Mo(NH3)Cp adsorbed on Mo/N-terminated β-Mo2N(001) | rev-vdW-DF2 | net Bader charge on the adsorbate: 0.12 e | work function change on adsorption (one adsorbate per 1.08 nm²): -0.89 eV | highest harmonic wavenumber of the adsorbate: 3377 cm-1
clean Cu(111), reaction Hf(NMe2)4 → C8H23HfN4* + H* (by C-H scission; Hf(NMe2)4 = tetrakis(dimethylamido)hafnium) at a full inhibitor layer of butyl(dimethylamino)dimethylsilane (bound by SiMe2(nBu)(NMe2) → SiC8H20N* + ½ H2; 1.3 per nm²), 1.48 nm² periodic slab model | r2SCAN+rVV10 (remark: not checked against measurements) | transition-state energy (relative to the separated reactants): 0.46 eV | activation barrier (from the adsorbed state): 1.34 eV | reaction energy (from the separated reactants to the adsorbed products): -0.01 eV
Li$_{2}$MgPb [Fm-3m], relaxed using the r2SCAN functional | LAK + Boltzmann transport with a constant relaxation time (remark: the same calculation in r2SCAN missed its lab check on Hall coefficients for a constant mean free path; the mean Hall coefficient's sign depends on the scattering that is assumed) | ordinary weak-field Hall coefficient at 295 K (negative if electron-like): -1.23 ×10⁻¹⁰ m³/C
gas-phase DEA reaction GaOBr + e⁻ → GaO⁻ + Br | ωB97M-V//ωB97X-D3(BJ) (remark: not checked against measurements) | thermochemical threshold energy at 0 K: 0.48 eV
pristine α-Al$_{2}$O$_{3}$(0001), ordered monolayer of the phosphonic acid C4H11O3P (R-PO(OH)2 → RPO3H* + H*, R = butyl, H* on a surface anion), coverage 3.41 molecules nm⁻², 2 per surface cell | rev-vdW-DF2 (remark: this kind of calculation missed its lab check; such tilts were far too large; protons moved, so the layer isn't quite the equation's product; includes a rearrangement of the surface) | mean tilt of the tails from the surface normal: 41.5 degrees
SiOCH model surface of methylated a-SiO$_{2}$ (2.8 Si-CH$_{3}$/nm², 1.4 OH/nm²), reaction [C4H9O3P]H* + MoO2Cl2 → [C4H9O3P]MoO2Cl* + HCl at a full inhibitor layer of butylphosphonic acid (bound by BuPO3H2 + OH* → PC4H10O3* + H2O; 0.7 per nm²), 1.45 nm² surface unit cell, gas-phase pressure of 10 Pa | transition-state theory on ωB97M-V//r2SCAN+rVV10 (remark: not checked against measurements; from a constrained structure, not a true saddle; one patch of a glass that a learned potential made; the constraint may raise the top; the slab may have a lower form; with estimated vibrations) | log10 of the net rate per site in s⁻¹, ignoring competing reactions (250 °C): 1.4 | log10 of the net rate per site in s⁻¹, ignoring competing reactions (400 °C): 1.0 | log10 of the net rate per site in s⁻¹, ignoring competing reactions (550 °C): 0.9
gas-phase reaction Si(NCO)4 → Si(NCO)3 + NCO | a collision-limit estimate on ωB97M-V//PBE0-D3(BJ) (remark: not checked against measurements) | log10 of an upper bound on the high-pressure rate constant in s⁻¹ (200 °C): -38.4 | log10 of an upper bound on the high-pressure rate constant in s⁻¹ (300 °C): -28.3 | log10 of an upper bound on the high-pressure rate constant in s⁻¹ (400 °C): -21.2
interstitial hydrogen just below the Al/Ni-terminated (110) surface of NiAl, H: 1.4 at./nm², strongest-binding site 2.15–4.3 Å deep | rev-vdW-DF2 (remark: this method missed its lab check on pure metals) | absorption energy (H taken from gaseous ½ H2, negative if exothermic): 0.77 eV | energy relative to H on the surface: 1.11 eV
Fd-3m Ge with [As_Ge] = 1.4×10²¹ cm⁻³ (3.12% of lattice sites), periodic arrangement of neutral dopant atoms, undoped bulk r2SCAN cell dimensions, without spin-orbit coupling, E$_{CBM}$ evaluated at L | TASK on r2SCAN geometries (remark: not checked against measurements) | energy of the conduction valley at Γ relative to the band edge (undoped host): -0.077 eV | change on doping in the energy of the conduction valley at Γ relative to the band edge: -0.115 eV | energy of the conduction valley at 0.81 of the way from Γ to X relative to the band edge (undoped host): 0.439 eV | change on doping in the energy of the conduction valley at 0.81 of the way from Γ to X relative to the band edge: 0.005 eV
Cl on O's site in amorphous In-Ga-Zn oxide (In:Ga:Zn = 1:3:6), at an O site originally bonded to Ga at 1.82 Å, Zn at 1.87 Å, Zn at 1.94 Å, Fermi level at the conduction band minimum, against ½Cl2 and ½O2 | DD-PBE0 (remark: a learned potential made the glass; not checked against measurements; one site in one model) | formation energy (charge +1): 2.66 eV
ionic dissociation of C$_{7}$H$_{5}$NO$_{4}$ in liquid H2O yielding C$_{7}$H$_{4}$NO$_{4}$⁻ + H⁺, ligand, in any protonation state: dipicolinate | ωB97M-V/C-PCM//B3LYP-D4 with no outer waters and a literature proton hydration energy (remark: the same calculation in ωB97M-V/SMD missed its lab check) | pKa at 25 °C: 3.8
m-hafnium oxide, tungsten at an interstitial site, charge +1, spin 1/2, about C1 symmetry, nucleus: O with 3 Hf at 2.03 to 2.12 Å, 2.93 Å from the atom with the most spin | r2SCAN on HSE06 geometries (remark: in a test radical the isotropic part was over 25% off the all-electron value) | isotropic ¹⁷O hyperfine coupling a: -22.9 MHz | axial ¹⁷O hyperfine coupling b (A∥ = a + 2b): -4.29 MHz
3C-silicon carbide, barium substitutional on carbon, 1×10²⁰ cm⁻³ of defects in the +4 charge state, neglecting phonon-carrier scattering | r2SCAN + T-matrix and Boltzmann transport (remark: this method missed its lab check on dopants that give free carriers; the defect's scattering is probably a little low) | lattice thermal conductivity at 300 K (free paths limited by boundaries to 20 nm): 26.0 W/(m K) | lattice thermal conductivity at 300 K (free paths limited by boundaries to 100 nm): 54.1 W/(m K) | lattice thermal conductivity at 300 K (free paths limited by boundaries to 1000 nm): 89.4 W/(m K)
gaseous BO(OH), name: hydroxooxoboron | r2SCAN-D4//ωB97X-D3(BJ) (remark: not checked against measurements) | vertical ionization energy: 12.12 eV | adiabatic ionization energy: 11.74 eV
the reaction cyclo[C(CHCH)CHCHCHCH]* → cyclo[C(CHC)CHCHCHCH]* + H* on Mo(110) | rev-vdW-DF2 | C-H distance in the transition state (breaking bond): 1.72 Å | magnitude of the transition state's imaginary frequency (rigid slab): 881 cm-1 | net Bader charge on the adsorbate in the transition state: -1.75 e | zero-point correction to the forward barrier: -0.11 eV
a-InGaZnO$_{4}$ (low density, 4.75 g/cc), O atom (bonded to 2 In and 1 Ga; 3.03 Å from the defect) at interstitial H (charge -1; as H on metal; nearest metals In at 1.9 Å, In at 1.9 Å, Ga at 3.2 Å, Ga at 3.2 Å and Zn at 3.3 Å) | r2SCAN meta-GGA (remark: not checked against measurements; a learned potential made the glass; usually not the lowest form at this charge; includes a lasting rearrangement of the glass; without the cell's charged background, about 0.2 eV higher per unit of positive charge; with the core hole its sign may differ) | initial-state O 1s binding-energy shift (relative to its element's mean in the defect-free film): -0.27 eV | initial-state O 1s binding-energy shift (relative to the same atom without the defect): -0.10 eV
third intermediate in the aqueous cleavage of the Si-N bond of Si(NH2)3-NHSiF3 (a cluster model of silicon nitride) by water (helped by H3PO4), 3 further explicit waters, etchant at 1 mol/L, associative path; at this point: adduct | ωB97M-V/SMD//B3LYP-D4 | Si-N Wiberg bond order (bond to the leaving group): 0.66 | intrinsic atomic orbital charge on the central Si: 1.76 e | intrinsic atomic orbital charge on the leaving N: -1.25 e | Si-O Wiberg bond order (new bond): 0.72
gas-phase reaction InH2(NHtBu) → InH2 + NHtBu | a collision-limit estimate on ωB97M(2)//PBE0-D3(BJ) (remark: not checked against measurements) | log10 of an upper bound on the high-pressure rate constant in s⁻¹ (200 °C): -15.0 | log10 of an upper bound on the high-pressure rate constant in s⁻¹ (300 °C): -9.1 | log10 of an upper bound on the high-pressure rate constant in s⁻¹ (400 °C): -5.0
sandwich of non-crystalline ZrO$_{2}$ between TiN(001) slabs (oxygen content raised by 5.2 atoms per nm²), N atom (bonded to 5 Ti at 1.98 to 2.44 Å; 2.7 Å from the defect's centre; in the electrode's outer plane) at interstitial O (1.9 Å into the amorphous ZrO2 from the electrode's outer plane) in a stack | r2SCAN ΔSCF (remark: atoms' shifts narrowly missed their lab check; one small model of the interface; includes a wider rearrangement of the stack) | core-level N 1s binding-energy shift (relative to the same atom without the defect): -0.27 eV
free pair of neutral silicon and thallium atoms, state: lowest found, energy reference: free atoms | scalar-relativistic ωB97M-V (remark: not checked against measurements; lacks spin-orbit coupling, which matters here) | interaction energy (1 Å apart): 136.4 eV | interaction energy (1.1 Å apart): 87.04 eV | interaction energy (1.2 Å apart): 56.47 eV | interaction energy (1.3 Å apart): 37.00 eV | interaction energy (1.4 Å apart): 24.26 eV | interaction energy (1.5 Å apart): 15.75 eV
a-GaZnO (Ga:Zn = 2:1), O atom (bonded to 2 Ga and 1 Zn; 3.95 Å from the defect) at an O vacancy (charge +2; the missing O was bonded to 2 Ga and 1 Zn; nearest metals Zn at 2.6 Å, Ga at 2.9 Å, Ga at 3.0 Å, Ga at 3.1 Å and Ga at 3.2 Å) | r2SCAN meta-GGA (remark: such values missed their lab check; a learned potential made the glass) | quadrupole coupling C_Q of ¹⁷O: 5.03 MHz | field-gradient asymmetry η: 0.62
Li2RhGa [F-43m], (001) top surface, current in that plane and perpendicular to [110], single crystal with fully diffuse surfaces | r2SCAN + a Boltzmann size-effect model (remark: not checked against measurements; its bulk resistivity comes from a calculation that missed its lab check) | square-wire resistivity at 295 K (5 nm wide): 25.4 μΩ cm | square-wire resistivity at 295 K (10 nm wide): 16.7 μΩ cm | square-wire resistivity at 295 K (20 nm wide): 12.3 μΩ cm
HF-promoted Si–N hydrolysis of the silicon nitride model cluster SiF$_{3}$-NHSiH$_{3}$ in water, extra explicit waters: 3, etchant: 1 M, mechanism: associative | ωB97M-V/C-PCM//B3LYP-D4 (remark: this method missed its lab check; another path, with a much lower barrier, may be taken instead; rough, as its top isn't a saddle; ωB97M-V's Si-N barriers are far below those from measured etch rates) | Gibbs energy barrier at 25 °C (largest rise from the reactants or any minimum reached first): 36.1 kJ/mol | log10 of the Eyring rate per bond in s⁻¹ (25 °C, 1 mol/L of etchant): 6.5
bare GaN(10-10) surface, reaction Ge (adatom) + Ga (top layer) → Ge (top layer) + Ga (adatom) (an adatom's exchange into the top layer), 1.32 nm² simulation cell | r2SCAN+rVV10 | zero-point correction to the activation barrier: -0.02 eV | zero-point correction to the reaction energy: 0.00 eV